Simulation summary

| Crystal | Space group | System | Method | Remark | Result |
|---|---|---|---|---|---|
| InGa3Se4 | - | V_Ga[0] (site 1 of 3) in a sheet, supercell of 32 atoms | DFT (PBEsol) | doubtful | total magnetic moment per cell 0.242 Bohr magnetons; largest local magnetic moment (spin contribution) 0.009 Bohr magnetons |
| monoclinic In3Ga2AsSb4 | Cm | - | DFT (PBEsol) | - | lowest zone-center optical phonon frequency (negative if imaginary) 37.25 cm⁻¹ |
| kesterite-type CZTSe | - | Mn_Sn, sublattice concentration 1/4 | r²SCAN+rVV10 | doubtful: the moment doesn't fit the electron count, so bands are partly filled on this k-mesh | calculated HOMO-LUMO gap 0.000 eV |
| tetragonal Ba2AgSbO6 | I4/m | - | HSE06 hybrid DFT | - | a 5.584 Å; unit-cell parameter c 9.305 Å; calculated density 6.870 g/cm3; ⟨dNN⟩ 2.141 Å; shortest interatomic distance 1.926 Å |
| Mg2HfGa5 | I4/mmm | - | DFT (PBEsol) | - | c33 130.9 GPa; c44 19.75 GPa; Poisson's ratio (Voigt–Reuss–Hill average) 0.312; longitudinal wave velocity of the polycrystalline aggregate 4.201 km/s; transverse sound velocity vt of the polycrystalline aggregate 2.197 km/s; Debye temperature from elastic wave velocities 283.7 K |
| cubic Li4HF3 | Pm-3m | Cl_F, sublattice concentration 1/12 | DFT (PBEsol) | - | calculated widest DOS gap near the Fermi level EF 6.306 eV; calculated HOMO-LUMO gap 6.306 eV |
| tetragonal LaAgOSe | P4/nmm | - | DFT (PBEsol) | - | K0 78 GPa |
| orthorhombic hafnium germanate | P21212 | - | DFT (PBEsol) | - | ε(0) 19.8 |
| Fe3Pt2 | - | thin (001)-oriented layer, ~9 Å thick ({100} of the parent cubic lattice), outermost Fe replaced by Mn | DFT (PBEsol) | - | work function 4.20 eV |
| NaF3 | R-3m | (11-20) surface, 7.4 Å film | r2SCAN meta-GGA | - | ionization potential 8.48 eV |
| fluorite-type PtSn2 | Fm-3m | Ir_Pt, sublattice concentration 1/8 | vdW-DF-C09 | doubtful | mean density of states in a window of roughly ±0.4 eV centred on EF 0.323 states/eV per atom |
| ThSi2-type yttrium disilicide | - | In_Y, sublattice concentration 1/10 | HSE06 hybrid DFT | - | mean density of states in a window of roughly ±0.4 eV centred on EF 0.345 states/eV per atom |
| In4Al3As7 | Imm2 | - | r2SCAN meta-GGA | - | a 4.183 Å; b-axis length 29.41 Å; unit-cell parameter c 5.901 Å |
| monoclinic CdPbAsP | Cc | (010) slab, 4.3-Å-thick slab | r²SCANh | - | calculated smallest valence-to-conduction band gap at the same k-point 1.748 eV |
| CoCu | R-3m | - | r2SCAN meta-GGA | - | volume 11.1 Å3/atom |
| orthorhombic SrMg5In2 | Immm | - | PET-OMat-S (machine-learned potential) | doubtful: it relaxed to a cell whose proportions differ from the given one's by over 8% | volume 26.9 Å3/atom |
| tetragonal WPt2Cu | P4/mmm | (110) slab, 5.9-Å-thick slab | PET-MAD-S 1.6 (machine-learned potential) | - | surface energy per unit area 2.62 J/m2 |
| trigonal NaLiNb2Se4 | P-3m1 | - | DFT (PBEsol) | without LO-TO splitting | highest phonon wavenumber at q = 0 (without LO–TO splitting) 372 cm⁻¹ |
| tetragonal TiTa3 | P4/mmm | V_Ta[0] (next to 4 Ta and 4 Ti), Ti-rich environment, 32 atoms per supercell | r²SCAN+SOC | doubtful: it includes the strain energy of another functional's geometry | E_f 2.61 eV |
| Pd2GeO6 | - | two-dimensional crystal | DFT-LDA | - | ionization potential 8.07 eV |
| In2Ga2S3Te3 | - | P_S (site 1 of 3) in a sheet, sublattice concentration 1/6 | DFT-LDA | doubtful: it includes the strain energy of another functional's geometry | substitution energy 1.52 eV |
| rhombohedral KScTl2I6 | R3 | - | r2SCAN meta-GGA | - | calculated widest DOS gap near the Fermi level EF 2.612 eV; calculated HOMO-LUMO gap 2.612 eV |
| tetragonal Cs2InCl5 | I4mm | V_Cs[0], supercell of 32 atoms | mTASK | - | total magnetic moment per cell 1 Bohr magnetons; largest local magnetic moment (spin contribution) 0.054 Bohr magnetons |
| hexagonal HfZr5N6 | P-6m2 | V_Zr[0] (site 3 of 3), supercell of 48 atoms | BEEF-vdW | - | mean density of states in a window of roughly ±0.4 eV centred on EF 0.269 states/eV per atom |